Calculated properties

elementary step AlCl* → Al* + Cl* on Al/Co-terminated CoAl(110) by harmonic transition-state theory on RPBE//rev-vdW-DF2 -> log10(k_f/s⁻¹) at 200 °C -1.2, log10(k_f/s⁻¹) at 300 °C 1.2, log10(k_f/s⁻¹) at 400 °C 2.8, log10 of the reverse rate constant in s⁻¹ at 300 °C, per site at unit coverages 9.9, log₁₀ of the surface reaction probability per collision from the gas phase at 300 °C 0.0
the gas-phase dissociation GaCl2(PH3) → GaCl2 + PH3 by CCSD(T)//ωB97X-D3(BJ) (remark: not checked against measurements) -> D_0 0.43 eV
pair of neutral Ti and Bi atoms in vacuum, lowest-energy state found, zero impact parameter, as a function of c.m. collision energy by scalar-relativistic Hartree-Fock (remark: not checked against measurements; lacks spin-orbit coupling, which matters here) -> distance of closest approach at 3 eV 2.168 angstrom, distance of closest approach at 10 eV 1.831 angstrom, distance of closest approach at 30 eV 1.524 angstrom, distance of closest approach at 100 eV 1.194 angstrom
pristine Ru(0001) slab, band of the in-plane vibration of H bonded to three Ru (the higher in wavenumber of 2 such; one mode per cell) at the reacting site before the step NMe2* + H* → HNMe2 (earlier: HNMe2 dissociates at a bond to H), cell area 1.0 nm² by PBEsol (remark: such values missed their lab check in r2SCAN+rVV10) -> harmonic normal-mode frequency 884 cm^-1
Ga2O3 in the amorphous state, Ga atom (bonded to 5 O; 3.46 Å from the defect) at interstitial H (charge -1; as H on metal; nearest metals Ga at 1.5 Å, Ga at 1.9 Å, Ga at 2.9 Å, Ga at 3.2 Å and Ga at 3.3 Å) by r2SCAN (remark: not checked against measurements; a learned potential made the glass; usually not the lowest form at this charge; without the cell's charged background, about 0.2 eV higher per unit of positive charge; with the core hole its sign may differ) -> Ga 1s binding energy shift in the initial-state approximation, relative to the Ga mean in the pristine film -0.59 eV, initial-state Ga 1s core-level binding energy shift relative to the same atom in the defect-free structure -0.13 eV
V_O near the HfO2/Si(001) interface, interface 1: HfO2/top Si(001) face, depth into amorphous HfO2: 5.3 Å, site coordination: 3 Hf by HSE06 (remark: one site in one model) -> total spin magnetisation in charge state +1 1 μB, minimum hafnium–hafnium separation across the vacancy in the +1 charge state 3.33 angstrom, largest atomic Hirshfeld spin population, on Hf, charge state +1 0.24 μB
4H-SiC, H_i-P_Si pair, 4H polytype, charge 0, Cs symmetry, local vibrational mode: the highest of 5 by r2SCAN -> fraction of the mode's kinetic energy localized on the defect's H atom 0.96, angle between the c axis and the displacement of the defect H atom 68 degrees
amorphous SiO2 on β-Ga2O3(010), Ga atom (bonded to 4 O at 1.83 to 1.87 Å; 5.4 Å into the β-Ga2O3 from the interface) in a stack by HSE06 (remark: one small model of the interface) -> IAO partial charge on Ga in the ground state 1.14 e
interstitial H at the coincidence interface of Si-terminated CoSi2(111) with bcc Ta(110), area per solute 1.22 nm², surface cell ratio 5:8, relative rotation 24.7°, residual Ta strain 0.5% / -1.5% by PBEsol (remark: the same calculation in r2SCAN missed its lab check; an idealized interface, with no sites tried inside the Ta; the conductor would break within itself first) -> Rice-Wang change in cleavage work per impurity atom (negative when embrittling), impurity left on the Ta side of the cleaved interface -0.65 eV
gaseous TiF2(OH), name: difluoro(hydroxo)titanium by CCSD(T)//ωB97X-D3(BJ) (remark: not checked against measurements; spin-contaminated) -> AEA 0.65 eV, E(neutral) − E(anion) at the anion's equilibrium geometry 1.06 eV
interstitial Rh atom in amorphous hydrogenated silicon nitride, a-SiN:H, containing 20 at.% H, ground-state site in each structural model, averaged over models by r2SCAN (remark: not checked against measurements; the glass is a bond-switching model; the guest binds to a flaw of the glass in some cells) -> (2+/+) defect level above the top of the valence band 0.13 eV
D8m V5Si3, cell and coordinates from the r²SCAN meta-GGA by LAK -> (ρ₀λ)_a, constant mean free path 28.6 ×10⁻¹⁶ Ω m², resistivity–mean free path product for transport along c, constant-λ approximation 25.3 ×10⁻¹⁶ Ω m², resistivity × mean free path (constant MFP, based on direction-averaged conductivity) 27.4 ×10⁻¹⁶ Ω m²
InGaZnO4 quenched into the amorphous state at 270 K ps⁻¹, O atom (bonded to 1 In, 1 Ga and 1 Zn; to 2 In, 1 Ga and 1 Zn without the defect; 2.96 Å from the defect) at an O vacancy (charge +2; the missing O was bonded to 1 In and 3 Zn; nearest metals Zn at 1.9 Å, Zn at 2.1 Å, In at 2.6 Å, Zn at 2.9 Å and Ga at 3.3 Å) by LAK on r2SCAN geometries (remark: such values missed their lab check; a learned potential made the glass; includes a lasting rearrangement of the glass; the sign means little, as η is near 1) -> NQCC C_Q for ¹⁷O -2.10 MHz
aqueous equilibrium [Sc(H2O)7]³⁺ + NH3 ⇌ [Sc(NH3)(H2O)7]³⁺ by r2SCAN-D4/SMD//B3LYP-D4 with no outer waters (remark: the same calculation in ωB97M-V/SMD missed its lab check; the method's mean absolute error on like measurements is 8.8 log units) -> log10 of the stability constant at 25 °C 2.2
neutral hydrolysis of the Si–C bond of the SiC or SiCO model cluster Si(CH2SiH3)2(OH)-CH2SiH3 in water, 3 further explicit waters, in pure water, an alternative to the lowest path found, dissociative path by r2SCAN-D4/SMD//B3LYP-D4 (remark: this method missed its lab check; rough, as a constrained structure stands in for a saddle) -> Gibbs free energy barrier at 25 °C (largest rise from the reactants or any preceding minimum) 174.3 kJ mol⁻¹
GaAs [F-43m], P on As's site at the intrinsic stacking fault on (111), charge 0 by r2SCAN (VASP) -> Bader charge of P at the site nearest the fault plane -0.8 e, d_min(P–Ga) at the site closest to the fault plane 2.396 angstrom, distance of the P atom from its nominal position when occupying the site nearest the fault plane 0.00 angstrom, Bader charge on P in the bulk-like region far from the fault -0.8 e, shortest P–Ga bond length far from the fault 2.393 angstrom, off-center displacement of P far from the fault 0.00 angstrom
non-crystalline SiC hydrogenated to 42 at.% H (cell formula Si40C44H60), reaction Si-C + H2 → Si-H + H-C of one molecule with one Si-C bond, at one 1.94 Å bond picked for a low transition state, with the attacked Si bonded to 3 C and 1 Si, and the leaving C to 1 H and 3 Si at angles of 105°, 111° and 112° to the bond by r2SCAN+rVV10 (remark: this method missed its lab check on reaction energies; the glass is a bond-switching model) -> Δ_rE relative to the infinitely separated molecule and glass, negative if exoergic -0.17 eV
gaseous C(OH), name: hydroxocarbon by ωB97M-V//ωB97X-D3(BJ) (remark: not checked against measurements) -> ionisation energy (vertical) 8.50 eV, ionization energy (adiabatic) 7.91 eV
Mo2GaC MAX phase [P63/mmc] by r2SCAN + Boltzmann transport with electron-phonon scattering (remark: this method missed its lab check) -> ρ_a(295 K), phonon-limited 25.1 μΩ cm, c-axis phonon-limited resistivity at 295 K 74.3 μΩ cm, resistivity due to phonon scattering at T = 295 K (1/σ_avg, with σ averaged over directions) 32.2 μΩ cm, EMFP at 295 K (ρλ product / phonon-limited resistivity) 2.78 nm
the reaction CH2C(CH)N* + O* → CHC(CH)N* + OH* on Mo(111) by rev-vdW-DF2 -> C-H bond length in the transition state (breaking bond) 1.40 angstrom, d(H–O) at the transition state for the incipient bond 1.30 angstrom, ν_imag of the transition state (magnitude, slab frozen) 1583 cm^-1, net adsorbate charge at the transition state from Bader analysis -2.74 e, change in forward activation energy on including zero-point energy -0.15 eV
the aqueous oxidation of the In-As bond of In(OH)2(H2O)-AsH2 (a cluster model of InAs) by H2O2 with H3O⁺, 3 further explicit waters, etchant at 1 mol/L, its parts already together, an alternative to the lowest path found, multistep oxidation by ωB97M-V/C-PCM//B3LYP-D4 (remark: this method missed its lab check; the vibrations don't confirm a saddle; probably too high, as this functional overestimates saddles with a long O-O bond; the metal has fewer neighbors than in many solids, so may react far more easily than its film; the metal may hold too few waters; ωB97M-V's barriers on metals are below measured ones) -> Gibbs free energy barrier at 25 °C (largest rise from the reactants or any preceding minimum) 146.2 kJ mol⁻¹
parallel-stacked 3-layer MoS2 with an AbA BcB AbA sequence, stacking listed bottom to top, anions in uppercase by LDA (remark: not checked against measurements) -> V_2 − V_1 (mean electrostatic potential at each layer's atoms, layers numbered from the bottom) -66.0 mV, V_3 − V_2 (mean electrostatic potential at each layer's atoms, layers numbered from the bottom) 66.0 mV
W [Im-3m], N_i, preferred site, N with 6 W nearest neighbors, NH3 as N source and H2 as by-product by PBEsol on rescaled r2SCAN geometries (remark: the same calculation in r2SCAN missed its lab check on heats of solution) -> solution energy without ZPE correction 2.38 eV, zero-point-corrected dissolution energy (zero-point term from r²SCAN) 1.97 eV
alpha-Al2O3 [R-3c], C_i, charge +1, spin 1/2, about C1 symmetry, nucleus: Al with 5 O at 1.80 to 2.06 Å and 1 C at 1.86 Å, 1.86 Å from the atom with the most spin by PBEsol on HSE06 geometries (remark: this charge is never the stable one) -> ²⁷Al C_Q -18.8 MHz, net unpaired spin inside the atomic Voronoi polyhedron 0.011 electrons
Ag substituting for Te in free-standing monolayer 2H-MoTe2 by rev-vdW-DF2 -> charge state with the lowest formation energy at midgap E_F 0.00 e
the reaction HCl* + O* → OH* + Cl* on Si-terminated C54-TiSi2(111) by r2SCAN+rVV10//rev-vdW-DF2 (remark: not checked against measurements) -> surface reaction energy ΔE, each adsorbate in its own cell -0.62 eV
gaseous Cr(PF3)2, name: bis(trifluorophosphine)chromium by binary-encounter-Bethe (BEB) theory on Hartree-Fock orbitals with an ωB97M-V threshold (remark: not checked against measurements; Hartree-Fock's electronic state may differ from DFT's) -> peak electron-impact total ionization cross section (TICS) 13.9 Å², electron energy E_max at peak ionization cross section 108 eV
bare Cu(111), reaction [C4H9S]* + Hf(NMe2)4 → NMe2* + [C4H9S]Hf(NMe2)3 (Hf(NMe2)4 = tetrakis(dimethylamido)hafnium) at a full inhibitor layer of butanethiol (bound by BuSH → C4H9S* + ½ H2; 6.1 per nm²), 1.48 nm² cell by optB88-vdW//r2SCAN+rVV10 (remark: not checked against measurements; a surface atom is drawn up, over an unknown barrier; an inhibitor lifts off the surface, over an unknown barrier; includes a rearrangement of the surface; the top may be a constrained point on the way into the layer) -> ΔE_TS (vs. separated reactants) 1.99 eV
otherwise H-covered Si(110), gain peak (mostly the Si-H stretch of SiH bonded to three Si) in the infrared difference spectrum (after less before, reacting groups only, field normal to the surface, 20 cm-1 line width) of the step SbH3(g) → SbH2* + H* (at two bonded surface atoms (bare Si and bare Si)), 1.3 nm² cell by r2SCAN+rVV10 (remark: the product may have lower forms) -> harmonic normal-mode frequency 2141 cm^-1
2H-MoSe2 (space group P63/mmc) with Ta replacing 4.17% of the Mo atoms (6.7×10²⁰ cm⁻³), layered bulk crystal, periodic neutral dopants, pristine r2SCAN+rVV10 cell, no SOC by LAK on r2SCAN+rVV10 geometries (remark: not checked against measurements) -> ratio of free-hole concentration to dopant concentration 1
ZB InAs, O_As, charge state +1 by r2SCAN -> off-centre shift of oxygen relative to the lattice site 0.40 angstrom
AlI adsorbed on an aluminum-terminated γ-TiAl(110) slab by optB88-vdW//rev-vdW-DF2 (remark: the same calculation in rev-vdW-DF2 missed its lab check on binding energies) -> Gibbs adsorption energy within the harmonic approximation at 200 °C and 10 Pa -1.16 eV, Gibbs adsorption energy within the harmonic approximation at 300 °C and 10 Pa -0.92 eV, Gibbs adsorption energy within the harmonic approximation at 400 °C and 10 Pa -0.68 eV